Relaxed structures from a DFT study of these cases:
- a Ga dangling bond (backed by three N) with added SH near the interface of Si3N4 on the polar faces of GaN
- a Ga dangling bond (backed by three N) near the interface of Si3N4 on the polar faces of GaN

They can include metastable forms and reference structures, such as a clean host or a free molecule. Learned potentials proposed many of the starting structures, and made any amorphous part.

A periodic cell (Ga75H21N146SSi50, charge +3, net moment 1 μB), relaxed in r2SCAN:
293
Lattice="11.4786 0 0 -0.4415 11.4701 0 -0.2932 -0.2245 23.9293" pbc="T T T"
H 7.204 10.33 0.005
N 10.154 1.238 0.437
N 0.022 6.641 0.536
N 9.178 4.41 0.681
N 10.526 9.649 0.739
N 6.981 1.98 0.771
N 3.834 2.729 0.83
N 0.744 3.586 0.836
N 6.129 4.997 0.75
N 2.169 8.874 0.784
N 4.297 11.104 0.773
N 8.287 7.367 0.901
N 5.256 8.098 0.854
N 1.675 0.478 0.992
N 3.041 5.788 0.996
N 7.406 10.419 0.99
Ga 8.716 2.517 1.248
Ga 10.103 7.853 1.328
Ga 9.213 10.982 1.299
Ga 6.538 0.292 1.444
Ga 0.303 1.757 1.39
Ga 5.703 3.192 1.404
Ga 10.925 4.901 1.42
Ga 4.834 6.297 1.407
Ga 1.704 7.095 1.378
Ga 0.808 10.128 1.364
Ga 3.463 0.932 1.477
Ga 2.543 4.01 1.487
Ga 7.852 5.575 1.451
Ga 6.998 8.634 1.539
Ga 3.921 9.353 1.477
N 0.351 1.752 3.327
N 8.791 2.518 3.25
N 10.958 4.847 3.329
N 4.793 6.326 3.345
N 1.689 7.1 3.322
N 10.102 7.862 3.282
N 0.812 10.15 3.31
N 9.213 10.949 3.269
N 6.527 0.212 3.385
N 3.463 0.962 3.395
N 5.647 3.275 3.352
N 2.563 4.025 3.395
N 7.867 5.564 3.363
N 6.993 8.622 3.436
N 3.904 9.376 3.385
Ga 1.675 0.467 4.003
Ga 10.067 1.242 3.987
Ga 7.011 2.009 3.954
Ga 3.907 2.755 4.032
Ga 0.783 3.535 4.002
Ga 9.198 4.28 3.981
Ga 6.102 5.041 4.01
Ga 3.018 5.826 4.001
Ga -0.072 6.615 4.013
Ga 8.344 7.349 4.008
Ga 5.228 8.1 4.044
Ga 2.126 8.881 4.004
Ga 10.512 9.66 3.956
Ga 7.449 10.435 3.994
Ga 4.349 11.164 4.051
N 1.681 0.467 5.946
N 10.084 1.234 5.932
N 7.007 2.001 5.908
N 0.802 3.526 5.932
N 9.21 4.287 5.921
N 6.109 5.053 5.938
N 3.017 5.822 5.933
N -0.068 6.596 5.944
N 8.341 7.356 5.938
N 2.122 8.882 5.932
N 10.524 9.657 5.901
N 7.453 10.421 5.934
N 3.897 2.76 5.963
N 5.223 8.1 5.964
N 4.34 11.168 5.98
Ga 6.568 0.222 6.577
Ga 3.446 0.976 6.607
Ga 0.362 1.749 6.603
Ga 8.758 2.506 6.582
Ga 5.682 3.261 6.573
Ga 2.565 4.041 6.588
Ga 10.97 4.804 6.589
Ga 7.881 5.568 6.558
Ga 4.782 6.311 6.601
Ga 1.704 7.098 6.593
Ga 10.096 7.889 6.592
Ga 7.002 8.635 6.568
Ga 3.89 9.372 6.587
Ga 0.798 10.149 6.596
Ga 9.212 10.92 6.597
N 6.564 0.207 8.525
N 8.756 2.508 8.526
N 5.685 3.255 8.511
N 2.565 4.043 8.531
N 10.991 4.802 8.533
N 7.88 5.577 8.488
N 4.784 6.294 8.539
N 1.715 7.097 8.527
N 10.105 7.91 8.534
N 6.994 8.635 8.504
N 3.888 9.349 8.515
N 0.806 10.135 8.546
N 9.217 10.918 8.549
N 3.448 0.979 8.559
N 0.371 1.751 8.557
Ga 3.912 2.8 9.141
Ga 9.203 4.31 9.125
Ga -0.058 6.611 9.137
Ga 8.333 7.364 9.117
Ga 5.237 8.088 9.133
Ga 4.348 11.129 9.101
Ga 1.664 0.44 9.185
Ga 10.077 1.236 9.187
Ga 6.995 1.987 9.181
Ga 0.829 3.525 9.232
Ga 6.135 5.032 9.153
Ga 3.01 5.813 9.202
Ga 2.132 8.868 9.207
Ga 7.449 10.404 9.177
Ga 10.537 9.682 9.27
N 9.201 4.345 11.047
N 8.346 7.385 11.03
N 4.312 11.077 11.033
N 1.673 0.412 11.141
N 10.063 1.249 11.125
N 3.919 2.813 11.089
N 6.148 5 11.101
N -0.057 6.642 11.055
N 5.249 8.053 11.068
N 7.434 10.399 11.14
N 6.994 1.963 11.15
N 0.837 3.529 11.235
N 3.006 5.807 11.156
N 2.147 8.842 11.169
N 10.547 9.743 11.301
Ga 3.475 0.973 11.455
Ga 6.484 0.154 11.714
Ga 8.778 2.57 11.699
Ga 10.962 4.873 11.651
Ga 7.878 5.632 11.714
Ga 4.805 6.261 11.703
Ga 10.089 7.9 11.732
Ga 7.004 8.597 11.702
Ga 3.937 9.284 11.731
Ga 0.355 1.706 11.827
Ga 5.688 3.235 11.769
Ga 1.672 7.061 11.817
Ga 2.612 4.052 11.911
Ga 9.124 11.008 11.866
Ga 0.909 10.109 11.958
H 0.272 1.468 13.368
N 6.116 -0.071 13.544
N 8.961 2.947 13.553
N 10.795 5.205 13.584
N 8.081 5.777 13.632
N 5 6.12 13.606
N 10.001 7.825 13.632
N 6.989 8.29 13.594
S 3.446 1.219 13.668
N 1.411 7.125 13.746
N 4.058 8.693 13.739
H 3.251 -0.121 13.817
N 3.001 4.227 13.846
N 9.036 -0.015 13.932
N 5.63 3.181 13.868
H -0.02 4.534 13.997
N 1.555 9.824 13.986
H 6.604 3.425 14.082
Si 9.151 4.573 14.081
H 4.29 9.627 14.113
Si 8.403 7.42 14.151
Si 5.499 7.627 14.195
Si -0.218 6.839 14.268
Si 4.62 4.655 14.367
Si 5.568 1.286 14.538
H 0.46 2.65 14.463
Si 2.393 8.336 14.491
H 9.332 10.955 14.476
Si 6.969 11.148 14.624
Si 8.826 1.704 14.708
N 0.544 3.401 15.153
N 7.242 1.353 15.257
Si 2.14 3.948 15.296
Si 0.85 10.567 15.299
N 1.488 0.773 15.624
N 10.635 10.618 15.725
N 9.205 4.331 15.751
N 10.08 1.829 15.931
N 5.699 7.642 15.909
N 8.472 7.847 15.864
N 4.685 0.466 16.007
N 3.288 2.777 15.998
N -0.384 6.786 16.024
N 6.601 10.167 15.955
N 4.735 4.817 16.106
Si 10.603 3.454 16.181
N 2.82 8.037 16.178
Si -0.15 0.778 16.332
Si 3.023 1.136 16.336
H 9.038 5.121 16.36
N 1.955 5.272 16.417
Si 7.046 8.577 16.451
Si 9.802 7.573 16.908
Si 4.39 7.928 16.909
N 1.27 9.982 16.924
Si 4.603 3.36 17.037
Si 5.296 10.852 16.965
H 6.436 2.037 17.069
Si 3.456 5.402 17.207
Si 0.49 5.754 17.167
Si -0.374 10.169 17.34
N 11.08 4.194 17.627
Si 2.519 9.153 17.618
N 4.259 9.563 17.561
N 5.737 2.356 17.751
H 6.814 6.025 17.849
N 2.578 1.341 17.979
N 10.291 8.89 17.975
N -0.145 0.292 18.051
N 9.405 6.416 18.101
N 4.077 6.691 18.112
N 6.89 0.108 18.206
N 3.506 3.997 18.212
N 7.092 8.745 18.169
H 1.851 0.696 18.275
H 8.775 2.119 18.62
N 0.608 6.734 18.608
Si 7.933 5.975 18.801
Si 7.389 10.332 18.901
Si 2.669 2.727 18.969
N 9.643 2.186 19.149
Si 10.07 3.867 19.067
Si 5.957 1.251 19.179
N 8.365 4.41 19.348
Si 10.349 0.661 19.449
Si 10.568 6.498 19.385
N 2.118 8.834 19.355
N 8.982 10.643 19.547
Si 6.506 8.103 19.729
Si 10.115 9.273 19.674
Si 4.284 6.273 19.834
Si 1.613 7.257 19.949
N 4.991 -0.07 19.968
N 1.3 3.017 20.001
N 10.94 4.962 20.099
N 3.803 2.305 20.153
N 5.43 4.889 20.173
N 2.572 5.843 20.283
N 7.502 6.84 20.261
N 9.912 7.747 20.346
N 4.898 7.907 20.293
N 6.64 9.731 20.333
N 6.401 2.462 20.398
Si 7.124 4.024 20.438
N 2.143 0.306 20.522
Si 1.138 4.652 20.621
N -0.019 9.866 20.628
Si 1.724 10.049 20.589
Si 3.777 0.732 20.792
Si 4.902 3.36 20.768
Si 4.792 9.719 20.81
Si 1.123 1.572 21.064
H -0.382 10.679 21.14
N 10.985 0.918 21.158
Si 8.694 7.358 21.478
H 0.185 8.225 21.539
N 0.723 7.357 21.583
N 3.144 9.869 21.69
Si 7.271 10.079 21.922
N 8.359 0.279 22.156
N 7.361 4.301 22.179
N 8.217 8.734 22.338
N 4.502 3.651 22.426
N 0.807 4.823 22.35
N 9.552 6.011 22.371
N 5.539 10.133 22.42
H 7.553 0.817 22.497
N 4.074 0.934 22.478
Si 9.792 1.256 22.488
N 10.118 3.033 22.521
N 1.648 2.245 22.583
H 5.484 6.13 22.556
Si -0.165 6.232 22.637
Si 8.965 4.396 22.835
Si 5.793 4.732 22.925
Si 4.064 10.823 22.948
Si 3.434 2.401 23.034
Si 0.358 3.342 23.037
H 10.13 9.39 23.648
H 1.934 8.63 23.691
H 7.938 7.307 23.82
H 5.016 7.941 23.764

A periodic cell (Ga75H21N146SSi50, charge +4), relaxed in r2SCAN:
293
Lattice="11.4786 0 0 -0.4415 11.4701 0 -0.2932 -0.2245 23.9293" pbc="T T T"
H 7.211 10.31 0.017
N 10.154 1.235 0.442
N 0.026 6.637 0.541
N 9.179 4.406 0.686
N 6.985 1.975 0.816
N 3.837 2.723 0.84
N 0.751 3.573 0.841
N 6.126 4.992 0.76
N 2.164 8.867 0.81
N 10.532 9.644 0.761
N 4.295 11.101 0.785
N 1.678 0.458 0.903
N 3.045 5.782 0.916
N 8.296 7.359 0.916
N 5.258 8.089 0.873
N 7.407 10.41 1.001
Ga 8.741 2.511 1.259
Ga 10.117 7.852 1.344
Ga 9.221 10.972 1.311
Ga 0.363 1.707 1.379
Ga 5.684 3.193 1.417
Ga 10.937 4.888 1.426
Ga 4.775 6.283 1.407
Ga 1.753 7.059 1.373
Ga 0.826 10.167 1.372
Ga 6.526 0.269 1.457
Ga 3.399 0.916 1.471
Ga 2.563 4.063 1.474
Ga 7.846 5.57 1.461
Ga 3.914 9.342 1.488
Ga 6.994 8.62 1.552
N 0.349 1.75 3.335
N 8.789 2.513 3.256
N 10.959 4.842 3.334
N 1.687 7.096 3.336
N 10.101 7.855 3.296
N 0.811 10.139 3.336
N 9.214 10.945 3.279
N 6.529 0.207 3.395
N 3.465 0.958 3.404
N 5.651 3.269 3.363
N 2.565 4.018 3.402
N 7.869 5.558 3.372
N 4.802 6.324 3.363
N 6.996 8.618 3.449
N 3.905 9.372 3.399
Ga 1.673 0.459 3.991
Ga 10.075 1.238 3.983
Ga 7.011 2.004 3.958
Ga 3.899 2.747 4.025
Ga 0.789 3.525 3.993
Ga 9.202 4.278 3.981
Ga 6.101 5.043 4.011
Ga 3.019 5.822 3.987
Ga -0.064 6.612 4.012
Ga 8.346 7.344 4.01
Ga 5.228 8.094 4.047
Ga 2.121 8.873 4.005
Ga 10.518 9.654 3.959
Ga 7.453 10.429 3.997
Ga 4.343 11.161 4.05
N 10.082 1.232 5.936
N 7.007 1.998 5.915
N 0.803 3.524 5.936
N 9.21 4.284 5.925
N 6.11 5.048 5.946
N 3.019 5.819 5.937
N 8.34 7.353 5.946
N 2.124 8.879 5.944
N 10.521 9.653 5.911
N 7.452 10.419 5.941
N 1.681 0.465 5.952
N 3.898 2.756 5.969
N -0.069 6.592 5.952
N 5.225 8.099 5.974
N 4.341 11.167 5.988
Ga 6.567 0.219 6.573
Ga 3.443 0.973 6.599
Ga 0.364 1.747 6.594
Ga 8.761 2.504 6.578
Ga 5.682 3.258 6.567
Ga 2.566 4.041 6.578
Ga 10.972 4.801 6.583
Ga 7.883 5.565 6.553
Ga 4.781 6.309 6.593
Ga 1.705 7.093 6.585
Ga 10.097 7.885 6.587
Ga 7.002 8.632 6.563
Ga 3.89 9.369 6.582
Ga 0.798 10.146 6.587
Ga 9.212 10.919 6.592
N 6.562 0.206 8.53
N 8.756 2.508 8.529
N 5.684 3.255 8.515
N 2.565 4.043 8.533
N 10.99 4.8 8.536
N 7.881 5.576 8.491
N 4.785 6.294 8.541
N 1.715 7.095 8.528
N 10.104 7.907 8.538
N 6.995 8.635 8.507
N 3.888 9.351 8.522
N 0.805 10.134 8.549
N 3.447 0.98 8.567
N 0.369 1.751 8.558
N 9.215 10.919 8.553
Ga 3.91 2.8 9.132
Ga 9.203 4.309 9.117
Ga 6.134 5.033 9.141
Ga -0.058 6.61 9.127
Ga 8.331 7.363 9.108
Ga 5.238 8.087 9.122
Ga 4.347 11.13 9.092
Ga 1.66 0.441 9.171
Ga 10.077 1.238 9.178
Ga 6.996 1.987 9.17
Ga 0.829 3.524 9.221
Ga 3.011 5.814 9.189
Ga 2.13 8.866 9.193
Ga 7.447 10.403 9.167
Ga 10.534 9.68 9.253
N 9.201 4.347 11.047
N 8.344 7.387 11.03
N 4.307 11.081 11.04
N 1.667 0.415 11.142
N 10.063 1.253 11.124
N 3.916 2.814 11.097
N 6.148 5.002 11.099
N -0.057 6.643 11.054
N 5.25 8.055 11.068
N 7.431 10.402 11.14
N 6.993 1.964 11.15
N 0.837 3.531 11.236
N 3.009 5.811 11.155
N 2.144 8.843 11.166
N 10.542 9.743 11.299
Ga 3.465 0.975 11.434
Ga 10.963 4.874 11.638
Ga 6.483 0.158 11.697
Ga 8.777 2.572 11.689
Ga 7.879 5.633 11.697
Ga 4.808 6.263 11.69
Ga 10.088 7.9 11.717
Ga 7.004 8.6 11.692
Ga 3.933 9.284 11.711
Ga 0.351 1.711 11.824
Ga 5.689 3.238 11.751
Ga 1.672 7.062 11.802
Ga 9.124 11.01 11.844
Ga 2.609 4.059 11.899
Ga 0.901 10.112 11.929
H 0.269 1.476 13.369
N 6.118 -0.041 13.542
N 8.955 2.953 13.549
N 10.796 5.206 13.581
N 8.084 5.788 13.627
N 5.018 6.119 13.604
N 9.999 7.815 13.626
N 6.988 8.303 13.596
S 3.441 1.214 13.68
N 1.413 7.125 13.745
N 4.059 8.69 13.739
N 3.002 4.258 13.844
H 2.822 11.339 13.807
N 9.031 -0.008 13.932
N 5.632 3.183 13.873
H -0.019 4.532 13.987
N 1.554 9.816 13.99
H 6.608 3.429 14.076
Si 9.155 4.575 14.075
H 4.286 9.626 14.111
Si 8.399 7.432 14.152
Si 5.502 7.636 14.193
Si -0.219 6.832 14.267
Si 4.628 4.657 14.37
Si 5.576 1.319 14.531
H 0.462 2.655 14.459
Si 2.394 8.338 14.482
H 9.329 10.958 14.468
Si 6.97 11.155 14.621
Si 8.834 1.707 14.699
N 0.549 3.402 15.155
N 7.245 1.36 15.253
Si 2.144 3.953 15.297
Si 0.846 10.557 15.3
N 1.495 0.765 15.625
N 9.207 4.34 15.747
N 10.632 10.623 15.725
N 10.08 1.836 15.927
N 5.701 7.647 15.909
N 8.474 7.855 15.865
N 6.597 10.172 15.95
N 4.701 0.49 16.007
N 3.295 2.779 15.972
N -0.383 6.792 16.025
N 4.736 4.826 16.111
Si 10.604 3.459 16.179
N 2.822 8.035 16.179
Si -0.157 0.782 16.334
Si 3.023 1.155 16.328
H 9.037 5.129 16.355
N 1.957 5.28 16.421
Si 7.047 8.582 16.453
Si 9.803 7.577 16.91
Si 4.392 7.921 16.911
N 1.263 9.98 16.925
Si 4.582 3.363 17.026
Si 5.309 10.866 16.964
H 6.427 2.037 17.077
Si 3.456 5.41 17.216
Si 0.485 5.757 17.168
Si -0.38 10.177 17.343
N 4.241 9.577 17.528
N 11.077 4.202 17.624
Si 2.506 9.15 17.629
N 5.696 2.325 17.738
H 6.815 6.031 17.848
N 2.566 1.346 17.968
N 10.287 8.895 17.977
N -0.146 0.299 18.051
N 9.406 6.427 18.109
N 4.076 6.701 18.117
N 6.878 0.111 18.209
N 3.502 4.005 18.214
N 7.083 8.756 18.169
H 1.838 0.702 18.265
H 8.762 2.122 18.646
N 0.607 6.741 18.609
Si 7.933 5.973 18.801
Si 7.385 10.342 18.91
Si 2.671 2.728 18.97
N 9.647 2.191 19.144
Si 10.068 3.868 19.065
Si 5.928 1.245 19.191
N 8.368 4.412 19.348
Si 10.571 6.503 19.393
N 2.119 8.834 19.356
Si 10.355 0.672 19.463
N 8.982 10.655 19.54
Si 6.508 8.116 19.733
Si 10.106 9.289 19.672
Si 4.288 6.27 19.842
N 4.984 -0.088 19.966
N 1.31 3.018 19.998
Si 1.613 7.256 19.955
N 3.841 2.285 20.112
N 10.95 4.966 20.087
N 5.437 4.887 20.152
N 2.575 5.847 20.283
N 7.516 6.854 20.259
N 9.895 7.758 20.348
N 4.902 7.909 20.291
N 6.644 9.738 20.34
N 6.414 2.459 20.382
Si 7.136 4.018 20.448
N 2.145 0.309 20.514
Si 1.146 4.647 20.635
N -0.023 9.867 20.625
Si 1.724 10.053 20.599
Si 3.779 0.727 20.799
Si 4.907 3.359 20.767
Si 4.788 9.718 20.828
Si 1.127 1.575 21.075
N 10.99 0.917 21.161
H -0.388 10.67 21.157
Si 8.69 7.356 21.508
H 0.18 8.234 21.54
N 0.689 7.35 21.556
N 3.137 9.867 21.693
Si 7.264 10.089 21.938
N 8.358 0.284 22.148
N 7.361 4.297 22.179
N 0.785 4.821 22.339
N 8.207 8.738 22.34
N 4.511 3.639 22.416
N 9.551 6.007 22.365
N 5.531 10.14 22.42
H 7.548 0.832 22.462
N 4.083 0.937 22.474
Si 9.796 1.254 22.517
N 10.12 3.03 22.517
H 5.487 6.119 22.545
N 1.67 2.276 22.562
Si -0.167 6.228 22.667
Si 8.966 4.385 22.848
Si 5.786 4.728 22.946
Si 4.055 10.825 22.972
Si 3.435 2.401 23.053
Si 0.367 3.341 23.053
H 1.935 8.634 23.718
H 10.157 9.396 23.67
H 7.939 7.293 23.837
H 5.007 7.924 23.783

A periodic cell (Ga75H21N146SSi50, charge +2), relaxed in r2SCAN:
293
Lattice="11.4786 0 0 -0.4415 11.4701 0 -0.2932 -0.2245 23.9293" pbc="T T T"
H 7.221 10.316 0.02
N 10.159 1.239 0.446
N 0.029 6.639 0.543
N 9.181 4.41 0.688
N 6.99 1.976 0.789
N 3.839 2.725 0.842
N 0.757 3.576 0.842
N 6.132 4.993 0.765
N 2.168 8.868 0.814
N 10.536 9.645 0.766
N 4.3 11.104 0.786
N 1.683 0.453 0.881
N 3.051 5.786 0.894
N 8.301 7.363 0.92
N 5.263 8.09 0.878
N 7.413 10.414 1.006
Ga 8.733 2.51 1.256
Ga 10.126 7.852 1.343
Ga 9.227 10.977 1.31
Ga 6.532 0.285 1.45
Ga 0.38 1.702 1.37
Ga 5.696 3.184 1.41
Ga 10.943 4.888 1.423
Ga 4.768 6.28 1.407
Ga 1.767 7.053 1.365
Ga 0.834 10.178 1.373
Ga 3.391 0.916 1.464
Ga 2.574 4.078 1.469
Ga 7.849 5.572 1.461
Ga 3.918 9.347 1.486
Ga 6.997 8.624 1.551
N 0.353 1.752 3.333
N 8.796 2.517 3.26
N 10.964 4.845 3.335
N 1.691 7.099 3.336
N 10.105 7.857 3.299
N 0.814 10.136 3.341
N 9.219 10.947 3.282
N 6.533 0.209 3.395
N 3.472 0.959 3.403
N 5.655 3.272 3.362
N 2.569 4.018 3.401
N 7.875 5.561 3.375
N 4.81 6.327 3.367
N 3.91 9.373 3.4
N 7.001 8.621 3.452
Ga 1.679 0.461 3.982
Ga 10.083 1.244 3.981
Ga 7.015 2.008 3.952
Ga 3.904 2.749 4.022
Ga 0.797 3.525 3.989
Ga 9.208 4.279 3.98
Ga 6.103 5.043 4.011
Ga 3.024 5.822 3.979
Ga -0.056 6.614 4.01
Ga 8.351 7.346 4.01
Ga 5.232 8.094 4.046
Ga 2.123 8.872 4.004
Ga 10.525 9.656 3.96
Ga 7.457 10.434 3.995
Ga 4.347 11.165 4.047
N 1.685 0.467 5.949
N 10.087 1.233 5.938
N 7.012 2 5.914
N 0.806 3.526 5.936
N 9.215 4.286 5.928
N 6.116 5.05 5.948
N 3.023 5.822 5.935
N 8.344 7.355 5.948
N 2.13 8.88 5.946
N 10.524 9.655 5.914
N 7.458 10.421 5.942
N 3.903 2.759 5.969
N -0.065 6.594 5.954
N 5.23 8.101 5.976
N 4.346 11.168 5.989
Ga 6.572 0.221 6.572
Ga 3.448 0.977 6.596
Ga 0.369 1.749 6.593
Ga 8.764 2.505 6.578
Ga 5.685 3.26 6.567
Ga 2.571 4.043 6.575
Ga 10.977 4.802 6.584
Ga 7.886 5.566 6.556
Ga 4.785 6.31 6.592
Ga 1.711 7.096 6.585
Ga 10.102 7.887 6.59
Ga 7.006 8.635 6.565
Ga 3.894 9.372 6.583
Ga 0.804 10.149 6.586
Ga 9.217 10.921 6.594
N 6.568 0.209 8.53
N 8.76 2.51 8.53
N 5.689 3.256 8.515
N 2.568 4.045 8.531
N 10.994 4.803 8.537
N 7.885 5.578 8.494
N 4.789 6.296 8.541
N 1.718 7.098 8.529
N 10.109 7.911 8.54
N 6.999 8.637 8.51
N 3.892 9.351 8.522
N 0.809 10.136 8.549
N 3.451 0.981 8.563
N 0.373 1.753 8.558
N 9.219 10.92 8.556
Ga 3.914 2.802 9.133
Ga 9.207 4.312 9.121
Ga 6.138 5.034 9.146
Ga -0.054 6.612 9.132
Ga 8.336 7.365 9.114
Ga 5.241 8.089 9.126
Ga 4.351 11.132 9.093
Ga 1.667 0.442 9.174
Ga 10.082 1.24 9.181
Ga 6.998 1.989 9.175
Ga 0.834 3.527 9.224
Ga 3.014 5.815 9.193
Ga 2.135 8.869 9.198
Ga 7.451 10.406 9.173
Ga 10.54 9.683 9.26
N 9.204 4.349 11.049
N 8.348 7.388 11.032
N 4.314 11.081 11.033
N 1.673 0.416 11.139
N 10.066 1.254 11.126
N 3.919 2.819 11.089
N 6.15 5.004 11.101
N -0.054 6.645 11.056
N 5.252 8.057 11.069
N 7.435 10.404 11.144
N 6.995 1.967 11.153
N 0.84 3.533 11.235
N 3.009 5.814 11.153
N 2.148 8.847 11.169
N 10.547 9.746 11.303
Ga 3.475 0.976 11.442
Ga 10.966 4.876 11.646
Ga 6.485 0.159 11.71
Ga 8.78 2.574 11.695
Ga 7.881 5.635 11.708
Ga 4.807 6.265 11.698
Ga 10.092 7.903 11.728
Ga 7.006 8.601 11.698
Ga 3.938 9.288 11.72
Ga 0.357 1.712 11.824
Ga 5.688 3.24 11.762
Ga 1.676 7.065 11.81
Ga 2.613 4.061 11.908
Ga 0.908 10.115 11.945
Ga 9.127 11.012 11.857
H 0.272 1.473 13.366
N 6.113 -0.055 13.545
N 8.962 2.954 13.552
N 10.8 5.21 13.584
N 8.084 5.784 13.631
N 5.008 6.125 13.606
N 10.001 7.826 13.631
N 6.989 8.297 13.595
S 3.442 1.221 13.662
N 1.411 7.136 13.745
N 4.059 8.697 13.739
H 3.253 -0.12 13.808
N 2.994 4.254 13.836
N 9.032 -0.005 13.936
N 5.627 3.188 13.867
H -0.014 4.538 13.997
N 1.555 9.829 13.991
H 6.6 3.435 14.08
Si 9.157 4.579 14.078
H 4.291 9.633 14.11
Si 8.403 7.428 14.152
Si 5.501 7.634 14.195
Si -0.218 6.842 14.27
Si 4.613 4.661 14.367
Si 5.563 1.307 14.536
H 0.464 2.651 14.462
Si 2.394 8.345 14.488
H 9.328 10.964 14.478
Si 6.966 11.163 14.625
Si 8.828 1.712 14.707
N 0.552 3.402 15.153
N 7.241 1.366 15.255
Si 2.155 3.94 15.296
Si 0.85 10.57 15.305
N 1.491 0.775 15.627
N 9.21 4.338 15.748
N 10.635 10.626 15.727
N 10.083 1.836 15.929
N 5.699 7.652 15.909
N 8.472 7.856 15.865
N 4.688 0.475 16.006
N 3.306 2.774 15.974
N -0.384 6.794 16.025
N 6.6 10.176 15.953
N 4.729 4.829 16.108
Si 10.609 3.459 16.178
N 2.82 8.043 16.178
Si -0.149 0.785 16.34
Si 3.019 1.159 16.343
H 9.045 5.125 16.36
N 1.955 5.275 16.417
Si 7.047 8.586 16.455
Si 9.802 7.58 16.911
Si 4.389 7.927 16.912
N 1.265 9.983 16.927
Si 4.578 3.361 17.026
Si 5.3 10.864 16.967
H 6.423 2.041 17.072
Si 3.453 5.407 17.215
Si 0.489 5.758 17.169
Si -0.379 10.178 17.346
N 4.249 9.572 17.545
N 11.078 4.202 17.623
Si 2.509 9.153 17.631
N 5.708 2.344 17.742
H 6.813 6.033 17.845
N 2.576 1.345 17.983
N 10.285 8.899 17.977
N -0.15 0.298 18.054
N 9.401 6.424 18.102
N 4.072 6.701 18.114
N 6.879 0.114 18.209
N 3.504 4.009 18.22
N 7.085 8.757 18.17
H 1.895 0.673 18.314
H 8.759 2.123 18.648
N 0.604 6.744 18.607
Si 7.929 5.977 18.802
Si 7.384 10.343 18.911
Si 2.669 2.734 18.973
N 9.645 2.192 19.145
Si 10.066 3.872 19.064
Si 5.934 1.256 19.186
N 8.362 4.413 19.343
Si 10.565 6.505 19.389
N 2.113 8.839 19.358
Si 10.354 0.672 19.464
N 8.979 10.656 19.547
Si 6.504 8.114 19.736
Si 10.107 9.285 19.679
Si 4.28 6.274 19.841
N 4.983 -0.073 19.966
N 1.298 3.022 19.99
Si 1.606 7.261 19.959
N 3.822 2.3 20.135
N 10.937 4.969 20.087
N 5.43 4.892 20.159
N 2.568 5.85 20.281
N 7.503 6.848 20.259
N 9.897 7.756 20.345
N 4.896 7.913 20.291
N 6.639 9.739 20.339
N 6.407 2.466 20.387
Si 7.131 4.025 20.448
N 2.143 0.313 20.521
Si 1.131 4.65 20.631
N -0.023 9.873 20.628
Si 1.722 10.057 20.602
Si 3.778 0.736 20.804
Si 4.904 3.364 20.773
Si 4.785 9.726 20.826
Si 1.127 1.584 21.076
H -0.386 10.683 21.148
N 10.989 0.923 21.163
Si 8.69 7.357 21.495
H 0.179 8.234 21.541
N 0.703 7.359 21.57
N 3.14 9.874 21.692
Si 7.264 10.089 21.935
N 8.361 0.281 22.16
N 7.364 4.301 22.18
N 0.78 4.827 22.337
N 8.204 8.736 22.336
N 4.516 3.644 22.424
N 9.549 6.014 22.369
N 5.532 10.144 22.421
H 7.561 0.816 22.523
N 4.081 0.942 22.479
Si 9.798 1.256 22.518
N 10.121 3.032 22.523
N 1.672 2.289 22.558
H 5.495 6.122 22.554
Si -0.165 6.234 22.662
Si 8.969 4.39 22.847
Si 5.791 4.729 22.95
Si 4.056 10.832 22.971
Si 3.434 2.407 23.054
Si 0.372 3.348 23.052
H 1.938 8.638 23.722
H 10.164 9.399 23.675
H 7.949 7.297 23.84
H 5.011 7.924 23.788
